Calculated properties

HfTiAl (space group P63/mmc), gap: HSE06, wavelength: 365, period: 100, width: 30, height: 150 by PBEsol, with independent particles -> film n at 365 nm 2.65, film k at 365 nm 2.99
half-Heusler MgPdSb, gap: HSE06, wavelength: 365, period: 100, width: 30, height: 200 by r2SCAN, with independent particles -> film n at 365 nm 3.53, film k at 365 nm 2.09
BiCuS2 (space group Pnma), gap: own, wavelength: 365, period: 100, width: 30, height: 150 by r2SCAN, with independent particles -> film n at 365 nm 2.91, film k at 365 nm 1.84
Mo2As3P (space group Cm), gap: HSE06, wavelength: 365, period: 100, width: 30, height: 200 by r2SCAN, with independent particles -> film n at 365 nm 4.41, film k at 365 nm 2.53
Sr2Mn2O5 (space group Pbam), gap: G0W0, wavelength: 365, period: 100, width: 30, height: 150 by r2SCAN+U with the gap of VASP's G0W0 from r2SCAN, with independent particles -> film n at 365 nm 2.83, film k at 365 nm 0.82